Relaxed structures from a DFT study of interstitial O near the interface of SiO2 on Si0.5Ge0.5(001) strained to Si

They can include metastable forms and reference structures, such as a clean host or a free molecule. Learned potentials proposed many of the starting structures, and made any amorphous part.

A periodic cell (Ge44H6O70Si89, charge -2), relaxed in r2SCAN:
209
Lattice="10.8886 0 0 0 10.8886 0 0.5626 0.159 30.5215" pbc="T T T"
O 2.869 8.158 0.133
O 8.386 2.672 0.251
Si 4.402 4.159 0.633
Si 1.693 7.085 0.585
Si 3.934 9.324 0.63
Si 1.317 1.254 0.701
Si 7.511 7.362 0.747
Si 9.147 9.122 0.725
Si 7.283 1.555 0.769
Si 9.456 3.79 0.833
Si 2.802 5.398 1.871
Ge 5.628 8.233 1.939
Si 8.32 5.505 1.985
Ge 0.141 8.239 1.955
Si 2.801 10.877 2.001
Ge 5.722 2.809 2.052
Si 8.284 10.826 2.111
Ge 0.111 2.64 2.177
Ge 4.216 6.764 3.307
Ge 4.22 1.386 3.358
Si 1.542 4.084 3.402
Ge 9.72 6.795 3.426
Si 1.493 9.549 3.434
Si 7.032 4.166 3.469
Si 6.889 9.554 3.484
Ge 9.629 1.264 3.557
Si 2.885 8.172 4.744
Si 2.895 2.762 4.796
Si 8.331 2.766 4.848
Ge 5.567 5.431 4.835
Si 8.313 8.191 4.799
Ge 0.179 5.399 4.856
Ge 0.15 10.806 4.935
Ge 5.541 10.898 4.874
Ge 1.558 1.376 6.233
Ge 6.98 1.399 6.249
Si 4.208 4.076 6.245
Ge 1.583 6.814 6.223
Ge 6.986 6.817 6.229
Si 4.167 9.502 6.222
Si 9.673 4.059 6.26
Si 9.619 9.479 6.284
Si 8.311 5.396 7.627
Ge 5.586 8.201 7.641
Si 2.852 10.842 7.633
Ge 0.165 2.734 7.675
Ge 5.601 2.766 7.669
Si 2.884 5.414 7.652
Ge 0.161 8.163 7.655
Si 8.298 10.865 7.653
Ge 4.202 1.338 9.018
Ge 9.664 6.748 9.039
Ge 9.649 1.335 9.087
Si 1.561 4.068 9.06
Si 6.998 4.089 9.08
Ge 4.221 6.794 9.078
Si 1.527 9.521 9.063
Si 6.958 9.541 9.054
Si 2.906 2.724 10.442
Si 8.317 8.166 10.389
Si 8.314 2.739 10.494
Ge 5.622 5.413 10.504
Ge 11.049 5.366 10.466
Si 2.87 8.196 10.471
Ge 11.049 10.833 10.504
Ge 5.554 10.861 10.464
Si 9.62 9.451 11.83
Ge 1.603 1.344 11.879
Ge 6.921 1.363 11.884
Si 4.233 4.037 11.875
Si 9.684 4.051 11.9
Ge 1.558 6.764 11.862
Ge 7.032 6.835 11.884
Si 4.173 9.551 11.902
Ge 10.986 8.096 13.241
Ge 5.61 8.244 13.25
Si 8.249 10.777 13.177
Ge 11.089 2.696 13.277
Si 2.929 5.39 13.263
Si 8.351 5.409 13.281
Ge 5.562 2.746 13.377
Si 2.863 10.857 13.386
Ge 9.591 1.253 14.503
Ge 4.295 6.808 14.646
Si 1.447 9.412 14.648
Si 7.099 4.04 14.68
Si 1.601 4.065 14.664
Si 6.945 9.556 14.721
Ge 9.668 6.751 14.779
Ge 4.187 1.356 14.887
Si 10.851 10.706 15.912
Si 8.193 2.452 15.973
Ge 5.856 5.542 16.036
Si 2.842 8.117 16.023
Ge 11.103 5.311 16.133
Si 8.281 8.209 16.099
Si 3.006 2.965 16.251
Ge 5.635 10.863 16.258
O 1.043 0.852 16.59
Si 9.916 3.511 17.146
Si 4.285 4.526 17.376
Si 1.853 6.507 17.397
Si 4.086 9.456 17.459
Si 9.354 9.741 17.479
Si 0.717 1.998 17.699
O 2.203 2.674 17.7
Ge 7.015 6.954 17.662
O 3.106 5.563 17.881
Si 6.843 0.721 18.191
H 3.126 10.349 18.173
O 8.264 10.764 18.169
H 9.527 3.978 18.492
O 7.167 2.271 18.612
O 5.102 3.969 18.668
O 1.176 7.143 18.739
O 10.082 8.927 18.707
Si 5.461 8.189 18.889
O 11.194 1.2 19.048
O 5.756 0.369 19.351
Si 6.423 3.435 19.443
O 9.669 6.404 19.528
Si 10.72 7.644 19.47
O 7.58 4.548 19.652
Si 8.076 6.085 19.703
O 4.658 7.153 19.91
O 6.412 9.05 19.88
Si 10.935 1.206 20.634
Si 5.697 10.389 20.813
O 5.915 2.998 20.893
O 9.35 1.117 20.986
O 11.138 8.121 20.959
O 0.685 2.564 21.205
O 7.793 6.517 21.264
O 0.749 10.762 21.251
O 4.723 0.713 21.535
O 3.313 2.942 21.482
Si 4.488 7.662 21.453
O 4.65 9.253 21.537
O 7.066 10.717 21.689
Si 4.764 2.27 21.768
O 1.606 4.897 21.95
O 2.998 7.217 21.936
Si 11.001 9.425 21.903
Si 8.564 0.156 22.049
Si 1.846 3.279 22.06
O 9.426 9.674 22.181
O 5.517 6.888 22.458
Si 6.994 6.285 22.652
Si 2.352 6.041 22.808
O 6.962 4.711 23.095
O 5.196 2.664 23.302
O 0.854 9.152 23.312
O 8.642 0.911 23.486
O 1.63 2.741 23.576
O 3.534 5.272 23.616
O 1.374 6.656 23.946
O 7.68 7.079 23.902
Si 6.236 3.624 24.061
H 2.168 3.121 24.274
Si 0.71 8.033 24.456
O 10.059 7.73 24.767
Si 8.079 1.272 24.932
O 7.281 2.68 24.875
Si 3.973 5.165 25.149
O 5.422 4.47 25.196
Si 8.592 7.292 25.206
O 7.151 10.922 25.473
O 2.827 4.219 25.823
O 4.034 6.62 25.847
O 1.389 8.562 25.817
O 9.35 1.491 25.93
O 8.69 5.89 26.043
O 8.022 8.48 26.168
O 5.479 8.859 26.206
H 2.804 10.61 26.31
Si 6.903 9.626 26.416
O 0.794 2.706 26.632
Si 4.577 7.704 26.914
Si 2.16 9.443 26.922
Si 10.175 2.26 27.073
Si 2.067 3.587 27.093
O 9.391 3.643 27.44
Si 8.978 5.218 27.482
O 3.303 8.465 27.575
O 3.128 2.639 27.864
O 5.294 4.185 27.927
O 6.927 10.194 27.945
O 5.45 6.87 28.014
O 1.112 9.972 28.047
O 1.636 4.802 28.061
O 10.194 6.053 28.198
O 10.347 1.196 28.301
O 5.396 1.479 28.254
O 7.624 5.343 28.357
Si 4.585 2.849 28.525
Si 6.038 5.475 28.596
Si 6.168 0.258 29.003
Si 0.597 5.544 29.043
Si 11.024 10.798 29.037
O 9.921 9.78 29.67
O 1.419 6.731 29.777
H 7.767 7.289 29.839
O 5.101 10.244 29.829
O 7.252 0.943 29.98
O 4.456 3.144 30.115
O 10.933 4.47 30.109
O 5.755 5.415 30.201
O 0.945 0.393 30.346
H 2.48 2.321 30.251

A periodic cell (Ge44H6O70Si89, charge -1, net moment 1 μB), relaxed in r2SCAN:
209
Lattice="10.8886 0 0 0 10.8886 0 0.5626 0.159 30.5215" pbc="T T T"
O 2.863 8.153 0.139
O 8.379 2.668 0.255
Si 4.396 4.153 0.631
Si 1.686 7.079 0.585
Si 3.929 9.32 0.629
Si 1.31 1.249 0.705
Si 9.139 9.118 0.728
Si 7.277 1.55 0.768
Si 9.45 3.785 0.832
Si 7.502 7.356 0.751
Si 2.795 5.392 1.872
Ge 5.619 8.227 1.942
Si 8.312 5.499 1.988
Ge 0.133 8.233 1.956
Si 2.796 10.872 2.004
Ge 5.715 2.804 2.053
Si 8.274 10.821 2.115
Ge 0.099 2.634 2.181
Ge 4.205 6.759 3.308
Ge 4.212 1.383 3.359
Si 1.532 4.078 3.402
Ge 9.711 6.791 3.426
Si 1.484 9.545 3.435
Si 7.022 4.16 3.473
Si 6.879 9.549 3.486
Ge 9.616 1.26 3.562
Si 2.874 8.167 4.747
Si 2.885 2.757 4.796
Ge 5.555 5.426 4.836
Si 8.304 8.185 4.8
Si 8.317 2.759 4.858
Ge 0.168 5.393 4.856
Ge 0.139 10.801 4.935
Ge 5.529 10.892 4.874
Ge 1.546 1.371 6.232
Si 4.195 4.073 6.246
Ge 1.569 6.808 6.224
Ge 6.975 6.812 6.228
Si 4.155 9.499 6.224
Ge 6.961 1.389 6.255
Si 9.662 4.056 6.263
Si 9.609 9.475 6.285
Si 8.298 5.393 7.628
Ge 5.576 8.197 7.641
Si 2.837 10.838 7.635
Ge 0.156 2.73 7.674
Ge 5.582 2.762 7.673
Si 2.869 5.41 7.654
Ge 0.149 8.158 7.657
Si 8.286 10.858 7.656
Ge 4.178 1.337 9.026
Ge 9.65 6.745 9.042
Ge 9.637 1.334 9.083
Si 1.546 4.065 9.065
Si 6.985 4.084 9.077
Ge 4.207 6.793 9.076
Si 1.514 9.515 9.066
Si 6.945 9.534 9.059
Si 8.305 8.159 10.397
Si 2.882 2.723 10.457
Si 8.304 2.738 10.489
Ge 5.605 5.406 10.497
Ge 11.036 5.364 10.471
Si 2.858 8.192 10.473
Ge 11.032 10.83 10.5
Ge 5.536 10.858 10.46
Si 9.611 9.449 11.832
Ge 1.571 1.339 11.89
Ge 6.908 1.363 11.87
Si 4.217 4.041 11.879
Si 9.667 4.048 11.905
Ge 1.547 6.759 11.865
Ge 7.009 6.824 11.879
Si 4.159 9.551 11.901
Ge 10.982 8.098 13.242
Ge 5.592 8.236 13.242
Si 8.214 10.764 13.167
Ge 11.07 2.707 13.302
Si 2.912 5.386 13.274
Si 8.348 5.42 13.283
Ge 5.542 2.729 13.366
Si 2.849 10.859 13.385
Ge 9.587 1.191 14.506
Ge 4.273 6.817 14.646
Si 1.446 9.411 14.649
Si 1.6 4.057 14.693
Si 7.019 4.093 14.667
Si 6.932 9.534 14.712
Ge 9.657 6.765 14.784
Ge 4.175 1.356 14.884
Si 8.39 2.671 15.875
Si 10.867 10.691 15.937
Si 2.85 8.143 16.031
Ge 11.127 5.36 16.131
Ge 5.826 5.584 16.065
Si 8.282 8.222 16.109
Ge 5.645 10.867 16.23
Si 3.025 2.963 16.271
O 1.042 0.881 16.568
Si 10.031 3.575 17.243
Si 4.266 4.551 17.401
Si 1.854 6.552 17.416
Si 4.108 9.487 17.461
Si 9.359 9.753 17.494
Si 0.77 1.978 17.734
O 2.261 2.631 17.735
Ge 7.023 6.969 17.672
O 3.081 5.579 17.9
O 8.283 10.835 18.118
Si 6.825 0.715 18.185
H 3.159 10.405 18.153
O 7.112 2.316 18.416
H 9.55 3.99 18.569
O 5.085 4.016 18.698
O 1.164 7.198 18.74
O 10.042 8.945 18.745
Si 5.472 8.21 18.895
O 11.211 1.15 19.044
O 5.783 0.407 19.37
Si 6.431 3.434 19.388
O 9.673 6.405 19.515
Si 10.704 7.662 19.493
O 7.606 4.529 19.597
Si 8.083 6.074 19.702
O 4.663 7.179 19.906
O 6.432 9.082 19.861
Si 10.971 1.191 20.643
O 5.988 2.926 20.834
Si 5.719 10.397 20.833
O 9.385 1.126 20.994
O 11.123 8.12 20.982
O 0.752 2.556 21.155
O 7.794 6.49 21.256
O 0.775 10.75 21.266
O 3.374 2.972 21.427
O 4.729 0.707 21.533
Si 4.5 7.66 21.464
O 4.696 9.246 21.556
Si 4.806 2.27 21.738
O 7.094 10.733 21.683
O 1.636 4.895 21.924
O 3.007 7.224 21.937
Si 11.013 9.425 21.933
Si 1.903 3.281 22.023
Si 8.587 0.177 22.066
O 9.443 9.693 22.209
O 5.525 6.86 22.445
Si 7.005 6.27 22.658
Si 2.36 6.04 22.804
O 6.988 4.698 23.096
O 5.234 2.669 23.264
O 0.873 9.146 23.333
O 8.646 0.943 23.49
O 1.697 2.715 23.526
O 3.538 5.271 23.613
O 1.367 6.643 23.932
O 7.686 7.077 23.896
Si 6.251 3.619 24.066
H 2.196 3.108 24.247
Si 0.713 8.015 24.468
O 10.057 7.722 24.759
Si 8.08 1.27 24.947
O 7.276 2.674 24.898
O 5.422 4.464 25.186
Si 3.972 5.16 25.15
Si 8.594 7.284 25.209
O 7.157 10.908 25.464
O 2.826 4.209 25.816
O 4.035 6.614 25.848
O 1.388 8.525 25.835
O 9.351 1.479 25.943
O 8.689 5.88 26.041
O 8.022 8.471 26.169
O 5.48 8.85 26.203
H 2.786 10.592 26.301
Si 6.904 9.618 26.415
O 0.793 2.701 26.625
Si 4.578 7.697 26.916
Si 2.156 9.427 26.929
Si 10.179 2.254 27.081
Si 2.065 3.581 27.089
O 9.392 3.637 27.445
Si 8.977 5.211 27.484
O 3.308 8.46 27.581
O 3.124 2.634 27.863
O 5.291 4.179 27.927
O 6.925 10.191 27.942
O 5.45 6.863 28.016
O 1.631 4.795 28.058
O 1.108 9.957 28.054
O 10.19 6.048 28.199
O 10.357 1.194 28.311
O 5.392 1.472 28.256
O 7.623 5.338 28.358
Si 4.581 2.843 28.524
Si 6.036 5.468 28.596
Si 6.165 0.252 29.002
Si 0.594 5.538 29.041
Si 11.025 10.789 29.041
O 9.915 9.777 29.676
O 1.417 6.724 29.777
H 7.758 7.281 29.844
O 5.1 10.236 29.831
O 7.247 0.935 29.983
O 4.45 3.138 30.116
O 10.931 4.467 30.113
O 5.753 5.407 30.203
H 2.468 2.323 30.259
O 0.947 0.377 30.354

A periodic cell (Ge44H6O70Si89), relaxed in r2SCAN:
209
Lattice="10.8886 0 0 0 10.8886 0 0.5626 0.159 30.5215" pbc="T T T"
O 2.89 8.168 0.144
O 8.402 2.682 0.251
Si 4.377 4.133 0.64
Si 1.725 7.094 0.608
Si 3.958 9.327 0.64
Si 1.326 1.214 0.698
Si 7.505 7.341 0.747
Si 9.148 9.083 0.733
Si 7.301 1.558 0.753
Si 9.48 3.773 0.868
Si 2.802 5.392 1.879
Ge 5.634 8.22 1.939
Ge 5.721 2.791 2.033
Si 8.321 5.493 1.982
Ge 0.146 8.228 1.957
Si 2.828 10.882 2.004
Si 8.287 10.815 2.087
Ge 0.123 2.603 2.185
Ge 4.209 6.764 3.297
Ge 4.228 1.389 3.355
Si 1.534 4.077 3.39
Si 7.019 4.158 3.447
Ge 9.717 6.79 3.414
Si 1.491 9.557 3.415
Ge 9.617 1.246 3.548
Si 6.887 9.557 3.463
Si 2.873 8.174 4.72
Si 2.893 2.767 4.775
Si 8.316 2.759 4.825
Ge 0.167 5.392 4.835
Ge 5.557 5.43 4.806
Si 8.309 8.195 4.768
Ge 0.143 10.8 4.915
Ge 5.537 10.893 4.853
Ge 1.543 1.385 6.192
Ge 6.96 1.398 6.224
Si 4.194 4.09 6.214
Si 9.652 4.065 6.227
Ge 1.563 6.819 6.189
Ge 6.97 6.826 6.179
Si 4.151 9.507 6.19
Si 9.605 9.483 6.251
Ge 0.149 2.742 7.626
Ge 5.579 2.779 7.627
Si 2.863 5.427 7.613
Si 8.286 5.414 7.574
Ge 5.572 8.202 7.59
Ge 11.028 8.168 7.614
Si 2.831 10.855 7.585
Si 8.282 10.867 7.615
Ge 4.164 1.363 8.966
Ge 9.626 1.355 9.028
Si 1.53 4.085 9.008
Si 6.975 4.112 9.018
Ge 4.201 6.811 9.026
Ge 9.624 6.769 8.986
Si 1.499 9.538 9.004
Si 6.934 9.54 9.003
Si 2.864 2.745 10.393
Si 8.295 2.771 10.418
Ge 5.592 5.419 10.443
Ge 11.003 5.383 10.393
Si 2.846 8.222 10.397
Si 8.284 8.174 10.353
Ge 5.529 10.881 10.376
Ge 11.02 10.856 10.437
Ge 1.546 1.375 11.823
Ge 6.895 1.397 11.77
Si 4.197 4.055 11.814
Si 9.652 4.075 11.839
Ge 1.517 6.781 11.754
Ge 6.985 6.834 11.832
Si 9.586 9.495 11.763
Si 4.139 9.597 11.804
Ge 10.982 8.144 13.13
Ge 5.551 8.284 13.137
Si 8.214 10.849 13.087
Ge 11.062 2.748 13.236
Si 2.863 5.413 13.161
Si 8.315 5.414 13.229
Ge 5.511 2.71 13.281
Si 2.842 10.904 13.298
Ge 9.585 1.268 14.461
Ge 4.166 6.889 14.49
Si 1.427 9.475 14.536
Si 1.593 4.1 14.623
Si 6.943 4.085 14.592
Si 6.87 9.639 14.563
Ge 9.652 6.812 14.659
Ge 4.134 1.386 14.841
Si 10.889 10.739 15.842
Si 8.343 2.699 15.886
Ge 5.729 5.694 15.853
Si 2.781 8.193 15.928
Si 8.224 8.34 15.905
Ge 11.116 5.42 16.04
Si 3.016 3.036 16.227
Ge 5.629 10.906 16.195
O 1.046 0.875 16.587
Ge 7.719 6.355 17.008
Si 10.025 3.66 17.188
Si 4.262 4.67 17.319
Si 4.181 9.394 17.349
Si 9.375 9.775 17.332
Si 7.323 1.254 17.406
Si 1.81 6.605 17.363
Si 0.75 2.034 17.688
O 2.246 2.688 17.688
O 8.389 0.093 17.901
O 3.069 5.675 17.871
O 4.969 8.186 18.19
H 3.388 10.195 18.327
H 9.554 4.051 18.533
O 5.107 4.153 18.617
O 9.955 8.967 18.637
O 6.895 2.179 18.698
O 1.06 7.196 18.689
O 11.154 1.27 19.035
Si 6.356 3.526 19.427
Si 10.623 7.727 19.442
O 7.037 7.23 19.466
O 9.555 6.508 19.61
Si 5.699 8.164 19.632
O 7.523 4.644 19.663
O 6.048 9.742 19.965
Si 8.063 6.114 20.102
Si 10.899 1.338 20.625
O 5.804 3.118 20.877
O 11.098 8.267 20.894
O 9.317 1.288 21.036
O 0.655 2.721 21.117
O 4.647 0.769 21.306
O 0.692 10.899 21.278
Si 5.688 10.431 21.403
O 3.241 2.949 21.537
Si 4.702 2.331 21.748
O 8.099 6.208 21.712
Si 4.753 7.716 21.722
O 1.672 5.041 21.84
O 3.203 7.271 21.918
Si 10.936 9.537 21.88
O 7.043 0.16 22.002
Si 1.774 3.418 22.039
O 9.345 9.791 22.111
Si 8.623 0.353 22.176
O 5.032 9.234 22.306
O 5.657 6.635 22.523
Si 2.427 6.127 22.768
Si 7.095 6.051 22.965
O 5.203 2.48 23.283
O 0.754 9.239 23.294
O 7.001 4.485 23.356
O 1.438 2.938 23.541
O 8.843 1.022 23.626
O 3.524 5.275 23.606
O 1.43 6.786 23.847
Si 6.158 3.397 24.213
O 7.601 6.945 24.204
H 1.866 3.349 24.301
Si 0.685 8.093 24.429
O 10.05 7.699 24.735
Si 8.137 1.166 25.067
O 7.133 2.435 25.061
O 5.241 4.231 25.25
Si 3.896 5.107 25.16
Si 8.673 7.202 25.381
O 7.321 10.69 25.423
O 2.651 4.268 25.782
O 4.093 6.554 25.837
O 1.371 8.616 25.78
O 9.322 1.442 26.125
O 8.883 5.78 26.134
O 5.565 8.762 26.208
H 2.829 10.615 26.319
O 8.122 8.348 26.393
Si 6.986 9.507 26.484
O 0.767 2.679 26.687
Si 4.606 7.651 26.913
Si 2.179 9.443 26.913
Si 2.033 3.583 27.11
Si 10.188 2.224 27.229
O 3.318 8.432 27.511
O 9.412 3.594 27.634
Si 9.031 5.172 27.622
O 3.164 2.655 27.787
O 5.336 4.17 27.947
O 6.938 10.198 27.949
O 1.643 4.784 28.102
O 5.436 6.843 28.053
O 1.149 9.942 28.062
O 5.39 1.469 28.257
O 10.206 6.04 28.345
O 10.42 1.171 28.44
O 7.632 5.362 28.392
Si 4.589 2.846 28.519
Si 6.047 5.461 28.638
Si 6.177 0.261 29.008
Si 0.645 5.532 29.122
Si 11.071 10.722 29.098
O 9.943 9.702 29.67
O 1.48 6.737 29.791
H 7.75 7.294 29.839
O 5.123 10.242 29.837
O 7.274 0.96 29.956
O 4.399 3.148 30.103
H 2.403 2.25 30.168
O 11.029 4.452 30.199
O 5.757 5.392 30.236
O 0.986 0.248 30.434

A periodic cell (Ge44H6O70Si89, charge -2), relaxed in r2SCAN:
209
Lattice="10.8886 0 0 0 10.8886 0 0.5626 0.159 30.5215" pbc="T T T"
O 2.876 8.158 0.126
O 8.391 2.662 0.238
Si 1.714 7.086 0.618
Si 3.944 9.313 0.648
Si 1.341 1.23 0.73
Si 4.404 4.123 0.666
Si 7.299 1.54 0.777
Si 7.505 7.349 0.778
Si 9.14 9.091 0.76
Si 9.455 3.762 0.873
Si 2.798 5.378 1.876
Si 8.314 5.482 1.994
Ge 0.14 8.229 1.971
Ge 5.62 8.224 1.955
Si 2.826 10.871 2.017
Ge 5.734 2.788 2.068
Si 8.277 10.803 2.119
Ge 0.096 2.594 2.197
Ge 4.193 6.76 3.315
Ge 4.216 1.388 3.377
Si 1.527 4.065 3.392
Ge 9.702 6.79 3.432
Si 1.488 9.552 3.433
Si 7.03 4.162 3.479
Si 6.877 9.548 3.488
Ge 9.592 1.249 3.584
Si 2.861 8.173 4.733
Si 2.877 2.768 4.786
Ge 0.157 5.375 4.844
Ge 5.552 5.425 4.831
Si 8.295 8.195 4.781
Si 8.305 2.772 4.858
Ge 0.135 10.793 4.934
Ge 5.524 10.881 4.874
Ge 1.538 1.383 6.222
Ge 6.951 1.393 6.247
Si 4.175 4.084 6.233
Ge 1.557 6.807 6.204
Ge 6.97 6.828 6.221
Si 4.128 9.501 6.213
Si 9.644 4.061 6.261
Si 9.587 9.477 6.27
Ge 5.56 2.775 7.644
Si 2.846 5.412 7.626
Si 8.275 5.396 7.603
Ge 5.548 8.213 7.616
Ge 11.016 8.166 7.623
Si 2.814 10.839 7.611
Si 8.263 10.854 7.626
Ge 11.026 2.746 7.656
Ge 4.143 1.358 8.996
Ge 9.595 1.354 9.049
Si 1.524 4.087 9.041
Si 6.964 4.095 9.041
Ge 4.166 6.811 9.048
Ge 9.611 6.77 9.012
Si 1.486 9.525 9.029
Si 6.915 9.553 9.031
Si 2.855 2.754 10.42
Ge 5.573 5.409 10.446
Ge 11.001 5.384 10.432
Si 2.821 8.219 10.429
Si 8.257 8.18 10.355
Ge 10.989 10.836 10.448
Ge 5.514 10.887 10.418
Si 8.273 2.766 10.45
Ge 1.528 1.362 11.819
Ge 6.875 1.41 11.847
Si 4.184 4.07 11.842
Ge 1.508 6.785 11.824
Ge 6.978 6.819 11.835
Si 9.537 9.49 11.778
Si 4.123 9.583 11.828
Si 9.624 4.076 11.863
Si 8.169 10.806 13.137
Ge 11.035 2.739 13.228
Si 2.872 5.404 13.214
Ge 10.89 8.132 13.154
Ge 5.553 8.26 13.158
Si 8.298 5.422 13.256
Si 2.823 10.899 13.287
Ge 5.521 2.805 13.354
Ge 9.541 1.267 14.459
Si 1.372 9.477 14.482
Si 1.562 4.079 14.62
Ge 4.221 6.864 14.573
Si 6.875 9.549 14.643
Si 6.977 4.172 14.722
Ge 9.596 6.794 14.731
Ge 4.131 1.4 14.811
Si 2.719 8.196 15.844
Si 10.864 10.744 15.815
Si 8.335 2.686 15.935
Ge 11.107 5.41 16.043
Ge 5.766 5.734 16.093
Si 8.232 8.265 16.055
Si 2.985 3.015 16.196
Ge 5.595 10.881 16.167
O 0.966 0.955 16.525
Si 10.03 3.66 17.212
Si 3.757 9.759 17.191
Si 4.188 4.63 17.336
Si 1.804 6.621 17.335
Si 9.393 9.782 17.345
Si 7.282 1.193 17.391
H 2.87 10.854 17.631
Si 0.741 2.051 17.688
O 2.248 2.672 17.689
Ge 6.924 7.19 17.748
O 3.037 5.682 17.891
O 8.38 10.964 17.914
O 4.969 4.01 18.638
H 9.597 4.067 18.56
O 4.029 8.876 18.563
O 6.765 2.034 18.704
O 1.062 7.235 18.655
O 9.944 8.991 18.689
O 11.197 1.248 19.037
Si 5.465 8.432 19.136
Si 6.288 3.432 19.362
O 7.518 4.496 19.421
Si 10.61 7.696 19.408
O 9.569 6.442 19.492
Si 7.983 6.049 19.658
O 6.075 9.786 19.856
O 5.146 7.363 20.335
Si 10.94 1.276 20.621
O 5.845 3.132 20.879
O 11.064 8.161 20.898
O 9.357 1.236 21.027
O 0.702 2.641 21.17
O 0.709 10.808 21.243
O 4.685 0.784 21.301
O 7.728 6.307 21.269
Si 5.707 10.421 21.304
O 3.282 2.953 21.566
Si 4.751 2.343 21.752
O 1.663 5.004 21.907
Si 4.748 7.658 21.873
Si 10.939 9.453 21.852
O 7.067 10.996 21.941
Si 8.641 0.294 22.144
Si 1.807 3.377 22.079
O 3.193 7.273 22.099
O 9.356 9.73 22.099
O 5.026 9.231 22.184
Si 7.16 6.104 22.771
O 5.673 6.747 22.832
Si 2.409 6.081 22.859
O 7.093 4.536 23.204
O 5.274 2.527 23.278
O 0.767 9.161 23.26
O 8.85 0.952 23.599
O 1.497 2.884 23.585
O 3.516 5.206 23.652
O 1.405 6.72 23.946
O 8.038 6.922 23.859
Si 6.271 3.481 24.131
H 1.965 3.272 24.333
Si 0.782 8.114 24.483
Si 8.159 1.179 25.036
O 7.256 2.521 24.976
O 10.199 7.797 25.019
O 5.399 4.338 25.192
Si 3.975 5.09 25.189
Si 8.738 7.208 25.288
O 7.257 10.764 25.429
O 1.628 8.757 25.678
O 2.799 4.181 25.844
O 4.086 6.549 25.857
O 9.369 1.417 26.073
O 8.81 5.79 26.076
O 7.992 8.329 26.197
O 5.482 8.808 26.212
Si 6.928 9.529 26.441
H 2.994 10.677 26.563
O 0.812 2.666 26.675
Si 4.6 7.642 26.941
Si 2.265 9.476 26.98
Si 10.217 2.214 27.188
Si 2.083 3.547 27.15
O 9.424 3.589 27.534
Si 9.032 5.166 27.558
O 3.317 8.382 27.595
O 3.17 2.6 27.867
O 5.327 4.15 27.935
O 6.949 10.16 27.935
O 5.484 6.824 28.027
O 1.105 9.907 28.023
O 1.663 4.763 28.11
O 5.43 1.442 28.244
O 10.235 6.023 28.246
O 10.424 1.167 28.403
O 7.65 5.319 28.367
Si 4.623 2.81 28.546
Si 6.065 5.433 28.632
Si 6.194 0.225 29.016
Si 0.634 5.519 29.108
Si 11.08 10.729 29.09
O 9.956 9.734 29.695
O 1.454 6.722 29.795
O 5.122 10.212 29.825
H 7.746 7.283 29.869
O 7.279 0.926 29.971
O 4.48 3.106 30.125
O 10.96 4.448 30.158
O 5.769 5.372 30.222
H 2.446 2.327 30.267
O 1.062 0.291 30.36
